First-principles data

Task: estimate the r2SCAN result for Hf1 Pd1 Ta1 Ti1 in No. 99.
Answer: states at Fermi level with spin-orbit coupling 0.88 per eV per atom

Task: estimate the r2SCAN result for Ag2 Bi1 in No. 227.
Answer: electrons per atom (filled shells, Ag 4d) 9.9, band centre from the Fermi level (filled shells, Ag 4d) -4.75 eV, electrons per atom (filled shells, Bi 6s) 2.0, band centre from the Fermi level (filled shells, Bi 6s) -10.91 eV, electrons per atom (filled shells, Bi 6p) 3.3 and band centre from the Fermi level (filled shells, Bi 6p) -3.13 eV

Task: estimate the r2SCAN result for Co1 Mg1 Pd6 in No. 123.
Answer: interband ε2 (0.5 eV) 65, interband ε2 (0.75 eV) 50, interband ε2 (1 eV) 42, interband ε2 (1.25 eV) 39, interband ε2 (1.5 eV) 27 and interband ε2 (2 eV) 19

Q: What does r2SCAN give for Sr2MgAg4Al3 in P-4m2?
A: The field gradient Vzz (Sr) is 1.60 ×10²¹ V/m², the field gradient's asymmetry (Sr) is 0.29, the quadrupole coupling size (Sr) is 11.8 MHz, the highest NQR line (Sr) is 1.95 MHz, the field gradient Vzz (Mg) is 0.79 ×10²¹ V/m² and the field gradient's asymmetry (Mg) is 0.00.

Q: What does r²SCAN+rVV10 give for Y3AsTe2 in P-3m1?
A: The interband ε2 (0.5 eV) is 32, the interband ε2 (0.75 eV) is 6.5, the interband ε2 (1 eV) is 2.7, the interband ε2 (1.25 eV) is 1.6, the interband ε2 (1.5 eV) is 1.3 and the interband ε2 (2 eV) is 2.1.

Q: What does r2SCAN give for NiPt2Au in P4/mmm?
A: The states at the Fermi level per eV per atom of its element (Ni 3d) is 0.87, the states at the Fermi level per eV per atom of its element (Pt 5d) is 0.50 and the states at the Fermi level per eV per atom of its element (Au 5d) is 0.16.

Q: What does r2SCAN give for B7 Fe1 Y3 in No. 63?
A: The net moment is 0.05 μB/atom.

Q: What does r²SCAN shifted to the HSE06 gap + spin-orbit coupling give for KTlUO4 in I4mm?
A: The refractive index at long wavelengths is 2.02, the electronic permittivity is 4.10, the refractive index at 589 nm is 2.08, the birefringence at long wavelengths is 0.044, the birefringence at 589 nm is 0.031 and the Abbe number is 23.

Q: What does r2SCAN give for Cu3 Nb1 O12 Ti3 in No. 148?
A: The states at the Fermi level is 0.15 per eV per atom.

Q: What does r²SCAN+rVV10 give for Ca4 Cd1 Se5 in No. 166?
A: The energy above hull is 24 meV/atom, the cohesive energy is 4.36 eV/atom and the density is 4.41 g/cm³.

Task: estimate the r²SCAN+rVV10 result for As1 K2 Tl1 in No. 11.
Answer: bulk over shear modulus 1.86, longitudinal sound speed 2.70 km/s, transverse sound speed 1.51 km/s, mean sound speed 1.68 km/s, Debye temperature 154 K and minimum lattice thermal conductivity 0.30 W/(m K)

Task: estimate the r²SCAN+U+rVV10 result for Br4 Fe1 Mg1 in No. 12.
Answer: mean Bader charge (Mg) 1.71 e, mean Bader charge (Fe) 1.25 e and mean Bader charge (Br) -0.74 e

Q: What does r²SCAN+rVV10 give for BaGe2As2 in P42mc?
A: The band centre from the valence band top (filled shells, As 4s) is -10.55 eV, the electrons per atom (filled shells, As 4p) is 4.0 and the band centre from the valence band top (filled shells, As 4p) is -2.58 eV.

Q: What does r²SCAN+rVV10 give for C18H13N3O3 in No. 2?
A: The hole mass (at 6° from [101]) is 1.1 m_e, the hole mass (at 26° from a) is 3.8 m_e and the hole mass (at 8° from the normal to the ac plane) is 42 m_e.

Task: estimate the r2SCAN result for Pt2 Ru1 Ta1 in No. 123.
Answer: colour CIELAB (L*) 82, colour CIELAB (a*) -1, colour CIELAB (b*) 1 and colour CIELAB (C*) 1

Q: What does r²SCAN+rVV10 give for In3Te4 in P-43m?
A: The states at the Fermi level per eV per atom of its element (In 5s) is 0.42, the states at the Fermi level per eV per atom of its element (In 5p) is 0.14, the states at the Fermi level per eV per atom of its element (Te 5s) is 0.052 and the states at the Fermi level per eV per atom of its element (Te 5p) is 0.36.

Q: What does r2SCAN give for In1 O2 Ti4 Zn1 in No. 187?
A: The width of hyperbolic range is 0.00 eV and the mean interband ε2 from 800 to 2500 nm is 42.

Task: estimate the r²SCAN+rVV10 result for C5H16Cl2MgO9P2 in No. 2.
Answer: elastic constant (C45) 0.0 GPa, elastic constant (C46) 0.9 GPa and elastic constant (C56) -0.9 GPa

Task: estimate the r2SCAN result for F4 Mg1 Sr1 in No. 36.
Answer: hole mass (along a) 3.5 m_e, hole mass (along b) 17 m_e and hole mass (along c) 19 m_e

Q: What does r2SCAN give for SrAu2Ge2 in P4/nmm (remark: metallic, and in good metals electrons carry most of the heat)?
A: The bulk over shear modulus is 3.57, the longitudinal sound speed is 3.38 km/s, the transverse sound speed is 1.53 km/s, the mean sound speed is 1.72 km/s, the Debye temperature is 184 K and the minimum lattice thermal conductivity is 0.46 W/(m K).

Q: What does r²SCAN+rVV10 give for Ba2HfSe4 in P21/m?
A: The nearest neighbours (Hf–Se) is 2.48 Å and the nearest neighbours (Ba–Se) is 3.25 Å.

Q: What does r²SCAN+rVV10 give for Cl3 H9 N3 Rh1 in No. 11?
A: The mean Bader basin volume (Rh) is 12.9 Å³, the mean Bader basin volume (N) is 13.4 Å³, the mean Bader basin volume (H) is 3.2 Å³ and the mean Bader basin volume (Cl) is 29.0 Å³.

Task: estimate the r2SCAN result for Ge5 Se6 in No. 12.
Answer: wavelength (dip in reflectance) 420 nm and reflectance (dip in reflectance) 54 %

Q: What does r2SCAN give for C15 Ce12 Re5 in No. 189?
A: The states at the Fermi level is 0.68 per eV per atom.

Task: estimate the r²SCAN+U result for Ba6 Mn2 Na2 O17 Ru2 in No. 194.
Answer: energy of formation -2.34 eV/atom

Q: What does HSE06 give for Ca1 Ge2 Ni1 O6 in No. 14?
A: The calculated band gap is 4.22 eV.

Q: What does r²SCAN+rVV10 give for Fr2NaPuAt6 in Fm-3m?
A: The energy of formation is -1.32 eV/atom.

Task: estimate the r²SCAN+rVV10 result for antimony-121 Mössbauer spectra of Ga1 Sb1 in No. 166.
Answer: isomer shift against InSb (Sb) 0.24 mm/s, quadrupole coupling (Sb) -10.11 mm/s, field gradient Vzz (Sb) 23.1 ×10²¹ V/m² and field gradient's asymmetry (Sb) 0.00

Q: What does r²SCAN+rVV10 give for La6GeP2Se3 in C2/m?
A: The states at the Fermi level is 0.34 per eV per atom.

Task: estimate the r2SCAN result for Cu1 Ni6 Sb1 in No. 187.
Answer: field gradient Vzz (Cu) 0.53 ×10²¹ V/m², field gradient's asymmetry (Cu) 0.27, quadrupole coupling size (Cu) 2.82 MHz, highest NQR line (Cu) 1.43 MHz, field gradient Vzz (Sb) -1.77 ×10²¹ V/m² and field gradient's asymmetry (Sb) 0.91

Q: What does r2SCAN give for Pt1 Rh6 W1 in No. 12?
A: The unscreened plasma energy of free electrons is 4.96 eV, the least unscreened plasma energy over polarisations is 4.72 eV, the lowest plasmon is 9.41 eV, the plasmonic quality −ε1/ε2 at 633 nm is 0.60, the sunlight absorbed by an opaque piece is 23 % and the daylight through a 10 nm film is 10 %.

Task: estimate the r²SCAN+rVV10 result for Cl1 Hg1 In1 in No. 139.
Answer: energy of formation -0.65 eV/atom